Computed values

Ti4WGe5Sb5 in Fmmm / r2SCAN meta-GGA / bulk modulus 97 GPa
Li16V3S11 in R-3m / r2SCAN+rVV10 / bulk modulus 55 GPa
GdYBi22Cu8O48 in P1 / r2SCAN+U / bulk modulus 58 GPa
K3Co12Sn2As34 in C2/m / r2SCAN meta-GGA / bulk modulus 115 GPa